crystal  space group  case  functional  remark  result
1T-VCl₂  P-3m1  temperature: 300  r²SCAN+rVV10  without scattering by spins  lattice thermal conductivity in r2SCAN with dispersion forces at 300 K in the best direction 16.8 W/(m K); mean lattice thermal conductivity with one isotope of each element at 300 K by the Boltzmann equation in r2SCAN 12.00 W/(m K); lattice thermal conductivity along a at 300 K by the Boltzmann equation in r2SCAN 16.75 W/(m K); lattice thermal conductivity along b at 300 K by the Boltzmann equation in r2SCAN 16.75 W/(m K); lattice thermal conductivity along c at 300 K by the Boltzmann equation in r2SCAN 1.75 W/(m K)
InScS₃  Cmc2₁  -  r²SCAN+rVV10  -  lattice thermal conductivity in r2SCAN with dispersion forces at 300 K in the best direction 8.4 W/(m K)
BiTeI  P3m1  -  r²SCAN+D4  -  lattice thermal conductivity in r2SCAN with dispersion forces at 300 K in the best direction 3.1 W/(m K)
AlGeSe3  R-3  temperature: 300  r²SCAN+D4  -  lattice thermal conductivity in r2SCAN with dispersion forces at 300 K in the best direction 8.8 W/(m K); mean lattice thermal conductivity with one isotope of each element at 300 K by the Boltzmann equation in r2SCAN 6.48 W/(m K); share of the heat-carrying phonons' scattering that is by four-phonon collisions at 300 K by the Boltzmann equation in r2SCAN 3.0 %; free path beyond which half of the heat is carried at 300 K by the Boltzmann equation in r2SCAN 73.8 nm; lattice thermal conductivity along a at 300 K by the Boltzmann equation in r2SCAN 8.79 W/(m K); lattice thermal conductivity along b at 300 K by the Boltzmann equation in r2SCAN 8.79 W/(m K)
ilmenite-type SnCaO₃  -  -  DFT (r2SCAN)  -  lattice thermal conductivity in r2SCAN with dispersion forces at 300 K in the best direction 13.84 W/(m K)
Ge₃AsP₂  C2/m  -  r²SCAN+D4  -  lattice thermal conductivity in r2SCAN with dispersion forces at 300 K in the best direction 40.9 W/(m K)
BiTeBr  P3m1  -  r²SCAN+D4  -  lattice thermal conductivity in r2SCAN with dispersion forces at 300 K in the best direction 3.1 W/(m K)
PdNdBr  P-3m1  -  r²SCAN+rVV10  -  lattice thermal conductivity in r2SCAN with dispersion forces at 300 K in the best direction 1.9 W/(m K)
SiS₂  P2₁/c  -  r²SCAN+D4  -  lattice thermal conductivity in r2SCAN with dispersion forces at 300 K in the best direction 8.0 W/(m K)
TiS₃  P2₁/m  -  r²SCAN+D4  -  lattice thermal conductivity in r2SCAN with dispersion forces at 300 K in the best direction 16.6 W/(m K)
ZrS3  P21/m  -  r²SCAN+D4  -  lattice thermal conductivity in r2SCAN with dispersion forces at 300 K in the best direction 23.4 W/(m K)
Mg2Al2Te5  P-3m1  -  r²SCAN+rVV10  -  lattice thermal conductivity in r2SCAN with dispersion forces at 300 K in the best direction 4.6 W/(m K)
Ge₂SiSb₃  C2/m  -  r²SCAN+D4  -  lattice thermal conductivity in r2SCAN with dispersion forces at 300 K in the best direction 17.4 W/(m K)
AgLiCl₄  C2/c  -  r²SCAN+rVV10  -  lattice thermal conductivity in r2SCAN with dispersion forces at 300 K in the best direction 1.5 W/(m K)
AlSe  P63/mmc  -  r²SCAN+rVV10  -  lattice thermal conductivity in r2SCAN with dispersion forces at 300 K in the best direction 33.7 W/(m K)
Ge₂Te₃  C2  temperature: 300  r²SCAN+D4  -  lattice thermal conductivity in r2SCAN with dispersion forces at 300 K in the best direction 0.60 W/(m K); mean lattice thermal conductivity with one isotope of each element at 300 K by the Boltzmann equation in r2SCAN 0.48 W/(m K); share of the heat-carrying phonons' scattering that is by four-phonon collisions at 300 K by the Boltzmann equation in r2SCAN 26.0 %; free path beyond which half of the heat is carried at 300 K by the Boltzmann equation in r2SCAN 26.7 nm; lattice thermal conductivity along a at 300 K by the Boltzmann equation in r2SCAN 0.54 W/(m K); lattice thermal conductivity along b at 300 K by the Boltzmann equation in r2SCAN 0.57 W/(m K)